IrOCp adsorbed on Ir(211) | rev-vdW-DF2 (remark: some starts fell apart, so it may be short-lived) | net Bader charge on the adsorbate: -0.35 e | work function change on adsorption (one adsorbate per 1.09 nm²): -0.93 eV | highest harmonic wavenumber of the adsorbate: 3116 cm-1
HCOOH/α-Al2O3(0001) adsorption system, bare surface, coverage 0.73 per nm², intact | r2SCAN+rVV10 (remark: at best metastable, as a reacted form is lower in r2SCAN+rVV10) | net Bader charge on the adsorbate: 0.00 e | vacuum level shift on adsorption: -0.75 eV
atomic O adsorbed on Mo(110) precovered with 1.1 PhEt per nm², 1.75 nm² cell, PhEt: ethylbenzene | rev-vdW-DF2 | net Bader charge on the adsorbate: -1.10 e | work function change on adsorption: 0.00 eV | highest harmonic wavenumber of the adsorbate: 483 cm-1
OH on clean TiN(100), coverage 0.86 per nm², intact | r2SCAN+rVV10 | net Bader charge on the adsorbate: -0.62 e | work function change on adsorption: 0.26 eV | magnitude of the adsorbate's Hirshfeld spin moment: 0.00 μB
SiMeCl3 adsorbed on bare Cu(111), coverage 1.14 per nm², intact | r2SCAN+rVV10 (remark: at best metastable, as a reacted form is lower in r2SCAN+rVV10) | net Bader charge on the adsorbate: -0.03 e | work function change on adsorption: -0.47 eV
TiBr4 adsorbed on Si-terminated C54-TiSi2(111) precovered with 10.3 Cl per nm², 1.36 nm² cell | rev-vdW-DF2 (remark: the surface itself rearranges; the layer rearranges into a lower form than its reference; it may split as it lands; the layer has a lower arrangement that the search missed; may include a further rebuilding of the surface) | net Bader charge on the adsorbate: 0.02 e | work function change on adsorption: -0.01 eV | highest harmonic wavenumber of the adsorbate: 383 cm-1
HfBr4 adsorbed on Co(0001), with a full layer of H in fcc hollows, coverage 1.19 per nm², intact | r2SCAN+rVV10 | net Bader charge on the adsorbate: 0.00 e | work function change on adsorption: -0.03 eV | magnitude of the adsorbate's Hirshfeld spin moment: 0.00 μB
NMe2Pr adsorbed on α-cristobalite SiO2(101) with 4.9 single silanols per nm², coverage 0.61 per nm², intact | r2SCAN+rVV10 | net Bader charge on the adsorbate: 0.11 e | vacuum level shift on adsorption: -0.51 eV
SiH3(NMe2) adsorbed on bare Si(100), with buckled dimers (p(2×2)), coverage 0.85 per nm², intact | r2SCAN+rVV10 (remark: at best metastable, as a reacted form is lower in r2SCAN+rVV10) | net Bader charge on the adsorbate: -0.16 e | vacuum level shift on adsorption: -1.01 eV
Cl2 on Ge(100)-(2×1) with each dimer atom capped by a single Cl, coverage 0.78 per nm², intact | r2SCAN+rVV10 (remark: at best metastable, as a reacted form is lower in r2SCAN+rVV10) | net Bader charge on the adsorbate: -0.03 e | vacuum level shift on adsorption: 0.07 eV
tricarbonyl(2,3-dimethylbutadiene)ruthenium adsorbed on hydroxylated monoclinic HfO2(-111), with 2.3 terminal OH and 2.3 bridging OH per nm², coverage 0.76 per nm², intact | r2SCAN+rVV10 | net Bader charge on the adsorbate: 0.01 e | vacuum level shift on adsorption: -0.70 eV
AlCl3 on the bare (110) surface of rutile GeO2, coverage 0.93 per nm², intact | r2SCAN+rVV10 | net Bader charge on the adsorbate: 0.41 e | vacuum level shift on adsorption: 0.39 eV